Computed values

When a neutral vacancy on the N sublattice (VN) in CaSrNI [P-6m2, no. 187] (supercell size: 32 atoms, reference: pure elements) is calculated with hybrid DFT (HSE06) (remark: doubtful: it includes the strain energy of another functional's geometry), the defect formation enthalpy ΔHf is 3.3 eV. When a neutral vacancy on the Pd sublattice (VPd) (site 2 of 2) in Pd₃Ti [I4/mmm, no. 139] (32-atom host supercell, Pd-rich regime) is calculated with DFT (r2SCAN), the defect formation enthalpy ΔHf is 2.1 eV.